Simulation summary

We ran DFT (r2SCAN) on the bcc Mo(110) / Y-terminated C15 Al2Y(111) junction (listed from the bottom up, matched at 23:6 surface cells, strained by up to 1.5%, each crystal's close-packed rows turned from the last one's by 9°) (remark: an idealized interface) and found that its interlayer spacing (between the lower Mo and the upper Al2Y) is 2.33 Å, its shortest Mo-Al distance (between the lower Mo and the upper Al2Y) is 2.63 Å and its shortest Mo-Y distance (between the lower Mo and the upper Al2Y) is 2.57 Å.
We ran PBEsol ΔSCF on r2SCAN geometries on Sn on Si's site next to interstitial H in alpha-quartz SiO2 (P3221) (charge +1, atom: Si with 4 O at 1.59 to 1.71 Å, 2.3 Å from the defect) (remark: such values missed their lab check; the frozen core may make Si's shifts 10 to 20% too large) and found that its core-level Si 2p binding-energy shift (relative to the perfect crystal) is 1.41 eV.
When an O atom (neighbours Zn at 1.86 Å (which has 4 O), Zn at 1.88 Å (4 O), In at 2.05 Å (5 O); 2.45 Å from the defect) at interstitial H (charge -1; as H on metal; nearest metals In at 1.9 Å, In at 2.1 Å, In at 3.0 Å, Zn at 3.3 Å and Ga at 3.6 Å) in amorphous In-Ga-Zn oxide (In:Ga:Zn = 4:2:3) is calculated with LAK on r2SCAN geometries (remark: such values missed their lab check; a learned potential made the glass; usually not the lowest form at this charge), the quadrupole coupling C_Q of ¹⁷O is 4.83 MHz and the field-gradient asymmetry η is 0.32.
When the gas-phase dissociative ionization e⁻ + Sn(acac) → Sn + acac⁺ (rearranged) + 2 e⁻ (acac: acetylacetonato) is calculated with PBE0-D3(BJ)//ωB97X-D3(BJ) (remark: not checked against measurements; an atom's spin-orbit lowering may be too small), the thermochemical threshold energy at 0 K is 11.91 eV.
When Ru on Hf's site in monoclinic HfO2 (P21/c) (charge +2, spin 1, about C1 symmetry, nucleus: O with 1 Ru at 1.98 Å and 2 Hf at 2.11 Å, 1.98 Å from the atom with the most spin) is calculated with DD-PBE0 on HSE06 geometries, the isotropic ¹⁷O hyperfine coupling a is -4.51 MHz, the axial ¹⁷O hyperfine coupling b (A∥ = a + 2b) is -4.44 MHz, the quadrupole coupling eQVzz/h of ¹⁷O is -6.63 MHz and the net spin on the atom (in its Voronoi cell) is 0.043 electrons.
When an In atom (neighbours O at 2.19, 2.19, 2.22, 2.25 and 2.31 Å; H at 1.75 Å; nearest metal Zn at 2.94 Å; 1.75 Å from the defect) at interstitial H (charge -1; as H on metal; nearest metals In at 1.8 Å, Ga at 2.2 Å, Ga at 2.7 Å, Zn at 3.1 Å and In at 3.1 Å) in amorphous phase of In-Ga-Zn-O with 1:2:1 cation stoichiometry is calculated with r2SCAN ΔSCF (remark: not checked against measurements; a learned potential made the glass; usually not the lowest form at this charge; without the cell's charged background, about 0.2 eV higher per unit of positive charge), the core-level In 3d binding-energy shift (relative to its element's mean in the defect-free film) is -0.19 eV.
We ran r2SCAN ΔSCF on HSE06 geometries on a Si atom (bonded to 2 P at 2.30 Å and 2 Si at 2.33 Å; at the interface) in a stack of coherently strained GaP on (001) silicon (remark: atoms' shifts narrowly missed their lab check; one small model of the interface; the frozen core made Si's shifts 12% too large in test molecules) and found that its core-level Si 2p binding-energy shift (relative to the mean line inside the Si) is 0.95 eV.
When the recoil ejection of O from the surface of bare (-111)-oriented monoclinic ZrO2 surface (one trajectory with 10.53 eV imparted along the outward normal to O lying 0.45 Å below the uppermost atom and held to the surface by 3 O-Zr bonds, 1.33 nm² surface cell at 0 K) is calculated with r2SCAN molecular dynamics, the gain in potential energy (at 4.86 fs) is 1.15 eV, the gain in potential energy (at 10.25 fs) is 3.72 eV, the gain in potential energy (at 15.64 fs) is 5.89 eV, the gain in potential energy (at 23.83 fs) is 7.43 eV, the gain in potential energy (at 33.71 fs) is 8.24 eV and the gain in potential energy (at 43.21 fs) is 8.70 eV.
When a Zn atom (bonded to 3 O; 2.58 Å from the defect) at interstitial H (charge -1; as a hydroxyl; nearest metals Zn at 2.6 Å, Zn at 2.6 Å, Zn at 2.6 Å, Zn at 2.7 Å and Zn at 2.7 Å) in amorphous gallium-zinc oxide (2:1 Ga:Zn) is calculated with HSE06 on r2SCAN geometries (remark: such values missed their lab check; a learned potential made the glass; metals trap two of the electrons, and in HSE06 such forms are almost never as stable as charge +1; includes a lasting rearrangement of the glass), the quadrupole coupling C_Q of ⁶⁷Zn is -22.9 MHz.
When COOH adsorbed on the N-terminated (10-11) surface of ε-TaN is calculated with rev-vdW-DF2 (remark: this method missed its lab check), the formation energy (against H2O(g), CH4(g) and H2(g)) is -0.40 eV.
When Rh on Si's site in GeSi3 (P-4m2) (an ordered alloy, on the 1c site with 4 Si neighbours at a mean 2.36 Å) is calculated with hybrid DFT (HSE06) (remark: less sure for a partly filled d or f shell; this method missed its lab check), the transition level above valence band (+1/0) is 0.43 eV, the transition level below conduction band (+1/0) is 0.49 eV, the transition level above valence band (0/-1) is 0.67 eV and the transition level below conduction band (0/-1) is 0.26 eV.
We ran DFT (r2SCAN) on an O atom (bonded to 1 In and 3 Zn; 2.92 Å from the defect) at an O vacancy holding two H (charge +2; as one H on metal and a hydroxyl; the missing O was bonded to 1 In and 2 Zn; nearest metals Zn at 1.9 Å, In at 2.2 Å, Zn at 2.4 Å, In at 3.1 Å and Zn at 3.6 Å) in amorphous In-Ga-Zn oxide (In:Ga:Zn = 2:1:3) (remark: such values missed their lab check; a learned potential made the glass) and found that its quadrupole coupling C_Q of ¹⁷O is 1.60 MHz and its field-gradient asymmetry η is 0.71.